Calculated properties

| Compound | Space group | System | Method | Remark | Result |
|---|---|---|---|---|---|
| GeSi4C | Cm | - | DFT-PBEsol | - | shortest distance between two atoms 1.902 Å |
| Ta$_2$VC$_3$ | #139 | (110) face, thickness t = 4.4 Å | DFT-PBE | doubtful: it includes the strain energy of another functional's geometry | surface energy 1.60 J/m2 |
| CrMnAs$_2$ | - | thin film exposing the (010) face, thickness ≈ 12 Å, indices referred to the ordered cell, Fe substituted for the outermost Cr | DFT-PBEsol | - | calculated band gap 0.00 eV |
| Cr2VTe4 | C2/m | (001) surface, 18.4 Å film | DFT-PBE | - | net moment 1.28 μB/atom |
| normal spinel Mg$_2$SnO$_4$ | - | - | SevenNet-l3i5 (machine-learned potential) | - | highest zone-centre vibration of the computed cell 681.8 cm⁻¹ |
| GaAl$_5$As$_6$ | #156 | neutral gallium on the arsenic site (site 1 of 6), 48-site supercell, all Δμ = 0 relative to the elemental phases | DFT-PBE | doubtful | defect formation energy 2.68 eV |
| Zr3WTiC5 | R3m | Hf substituting for Zr (site 3 of 3), 11.1% Hf | DFT-r2SCAN | - | lattice constant a 3.222 Å; lattice constant c 39.45 Å; mean distance from the doped site to its 6 nearest neighbours 2.296 Å; change in volume per atom -0.206 % |
| HfZrO4 | I-4m2 | - | DFT-PBEsol | - | volume 14.0 Å³/atom |